First-principles data

Formula & Symmetry & Method & net magnetization [Bohr magnetons per atom] \\
\hline
BaPt$_2$Sb$_2$ & #12 & r2SCAN meta-GGA & 0.00 \\
NbW$_3$Te$_6$Se$_2$ & #25 & r2SCAN+rVV10 & 0.00 \\
Sc$_2$MgFe & #123 & r2SCAN meta-GGA & 0.24 \\
Ac$_3$Os & #164 & DFT (PBEsol) & 0.00 \\
half-Heusler ScNiSb & - & r2SCAN meta-GGA & 0.00 \\
LiCrS2 & R3m & r2SCAN meta-GGA & 0.00 \\
L12 Ti$_3$Hg & - & r2SCAN meta-GGA & 1.03 \\
K$_2$O$_2$ & #64 & r2SCAN meta-GGA & 0.00 \\
Hg$_2$CdSnF$_6$ & #58 & r2SCAN meta-GGA & 0.00 \\
Bi2Cl & C2/m & r2SCAN+D4 & 0.00 \\
SrBiI & I4/mmm & DFT (PBEsol) & 0.00 \\
Ba(IO$_3$)(NO$_3$) & #31 & r2SCAN+rVV10 & 0.00 \\